Compound & Case & Functional & Remark & ⁴⁵Sc isotropic hfc constant [MHz] & Anisotropic hyperfine constant b of ⁴⁵Sc (A∥ = a + 2b) [MHz] \\
\hline
monoclinic HfO$_2$ & scandium-on-hafnium substitution neighboring an aluminum-on-hafnium substitution, charge -1, spin 1/2, about C1 symmetry, nucleus: Sc with 7 O at 2.04 to 2.76 Å, part of the defect, 2.76 Å from the atom with the most spin & r2SCAN on HSE06 geometries & transition-metal guests' couplings missed their lab check; this charge is never the stable one & 2.90 & 2.19 \\